Computed values

yttrium iridium boride (YIrB4) (Pbam)
functional: r2SCAN
reflectance (450 nm): 40 %
reflectance (550 nm): 37 %
reflectance (633 nm): 37 %
reflectance (650 nm): 37 %

Mg-Zr-Ru-Rh compound MgZrRuRh (F-43m)
functional: r2SCAN
bulk modulus: 163 GPa

BaSnOS (Pbcm)
functional: HSE06
calculated least direct gap: 3.41 eV
calculated band gap with spin-orbit coupling: 3.39 eV
calculated least direct gap with spin-orbit coupling: 3.40 eV

Cs2TlAlH6 (Fm-3m)
functional: HSE06
calculated band gap: 1.75 eV

manganese copper phosphide (MnCuP) (Pnma)
functional: r2SCAN
bulk over shear modulus: 2.17
longitudinal sound speed: 5.16 km/s
transverse sound speed: 2.76 km/s
mean sound speed: 3.08 km/s
Debye temperature: 386 K
minimum lattice thermal conductivity: 1.0 W/(m K)

calcium iridium germanide (CaIrGe2) (Cmcm)
functional: r2SCAN
nearest neighbours (Ir–Ge): 2.55 Å
nearest neighbours (Ca–Ir): 2.96 Å

Ni-Ir-Cu compound Ni7Ir2Cu2 (P-1)
functional: r2SCAN
nearest neighbours (Ni–Ni): 2.45 Å
nearest neighbours (Ni–Cu): 2.47 Å
nearest neighbours (Ni–Ir): 2.51 Å

calcium palladium zinc phosphide (Ca2Pd7ZnP3) (I-4m2)
functional: r2SCAN
mean Bader basin volume (Ca): 12.8 Å³
mean Bader basin volume (Pd): 18.3 Å³
mean Bader basin volume (Zn): 12.0 Å³
mean Bader basin volume (P): 17.2 Å³

potassium thallium vanadium selenide (K2TlVSe4) (I-42m)
functional: r2SCAN+rVV10
electron density of states mass: 1.4 m_e
effective density of conduction states at 300 K: 4e+19 per cm³
distance to the next conduction band: 0.61 eV
hole mass: 1.2 m_e
hole density of states mass: 3.1 m_e
effective density of valence states at 300 K: 1.3e+20 per cm³

magnesium plutonium iodide (MgPu2I6) (C2/m)
functional: r2SCAN+rVV10 shifted to the HSE06 gap
refractive index at 589 nm (along b): 1.09
refractive index at 589 nm (at 40° from c): 1.89
refractive index at 589 nm (at 22° from a): 2.18

Y-Sc-Rh compound Y2ScRh3 (P4/mmm)
functional: r2SCAN
permittivity at 633 nm (ε1): -4.7
permittivity at 633 nm (ε2): 9.8

cesium telluride (Cs2Te3) (Cmc21)
functional: r2SCAN + spin-orbit coupling
valence spin splitting: 31 meV
conduction spin splitting: 0.00 meV
conduction spin splitting coefficient α: 0.11 eV Å

HfNb3Co8 (R3m)
functional: r2SCAN
states at the Fermi level: 0.70 per eV per atom

TiNb3V8 (P3m1)
functional: r2SCAN
bulk modulus: 186 GPa

calcium scandium gallium telluride (Ca2ScGaTe5) (Cmc21)
functional: r2SCAN+rVV10
mean Bader basin volume (Ca): 15.4 Å³
mean Bader basin volume (Sc): 11.9 Å³
mean Bader basin volume (Ga): 16.7 Å³
mean Bader basin volume (Te): 41.8 Å³

Hf-Zr-Rh compound Hf2Zr3Rh3 (Immm)
functional: r2SCAN
interband ε2 (3 eV): 13
interband ε2 (5 eV): 11

four-layer hexagonal barium ruthenium trioxide
functional: r2SCAN
states at the Fermi level per eV per atom of its element (Ba 5d): 0.033
states at the Fermi level per eV per atom of its element (Ru 4d): 1.13
states at the Fermi level per eV per atom of its element (O 2p): 0.16

Nd-Cu-Ga compound NdCuGa3 (I4mm)
functional: r2SCAN
colour CIELAB (L*): 82
colour CIELAB (a*): 0.00
colour CIELAB (b*): 2
colour CIELAB (C*): 2

Hf-Ta-Sn compound HfTaSn (I4/mmm)
functional: r2SCAN
energy of formation: -0.29 eV per atom

CaTiW(PO4)3 (Cc)
functional: r2SCAN+U
gap slope with pressure: -12.6 meV/GPa
calculated gap slope with log volume: 1.71 eV
calculated least direct gap slope with log volume: 1.12 eV
log moment slope with log volume: 0.12
hydrostatic bulk modulus: 135 GPa

VRhIrPt (Pmmm)
functional: r2SCAN
mean Bader basin volume (V): 8.9 Å³
mean Bader basin volume (Rh): 14.2 Å³
mean Bader basin volume (Ir): 16.4 Å³
mean Bader basin volume (Pt): 16.4 Å³

Zr-Ta-Pt compound Zr2TaPt (P4/mmm)
functional: r2SCAN
quadrupole coupling size (Ta): 1898 MHz
highest NQR line (Ta): 407 MHz

lithium yttrium zirconium telluride (Li3Y3ZrTe8) (R-3m)
functional: r2SCAN+rVV10
energy of formation: -1.42 eV per atom

silver nickel palladium oxide (Ag2NiPdO4) (P2/m)
functional: HSE06
calculated least direct gap: 0.74 eV

copper manganese oxide (Cu3MnO6) (Cmmm)
functional: r2SCAN+U
plasma frequency: 1.55 eV
rms Fermi velocity: 2.17 ×10⁵ m/s
resistivity times mean free path: 47.6 ×10⁻¹⁶ Ω m²
lowest plasma frequency: 0.67 eV
highest plasma frequency: 2.05 eV
resistivity times mean free path along best axis: 30.2 ×10⁻¹⁶ Ω m²

As8Te3 (R-3m)
functional: r2SCAN+rVV10
interband ε2 (0.5 eV): 36
interband ε2 (0.75 eV): 45
interband ε2 (1 eV): 46
interband ε2 (1.25 eV): 54
interband ε2 (1.5 eV): 46
interband ε2 (2 eV): 44

C17H15NO (P-1)
functional: r2SCAN+rVV10
energy of formation: -0.08 eV per atom

Cr(SO4)2 (P1)
functional: r2SCAN+U
net moment: 0.18 μB per atom

lacunar spinel GaV4Se8 (F-43m)
functional: r2SCAN
wavelength (dip in reflectance): 400 nm
reflectance (dip in reflectance): 34 %

rhodium tin telluride (Rh3SnTe5) (P2/m)
functional: r2SCAN
mean Bader basin volume (Rh): 18.8 Å³
mean Bader basin volume (Sn): 22.4 Å³
mean Bader basin volume (Te): 26.8 Å³

CaAg4Bi (F-43m)
functional: r2SCAN
energy of formation: -0.24 eV per atom

VAs3O9 (Cc)
functional: r2SCAN+U
bulk modulus: 50 GPa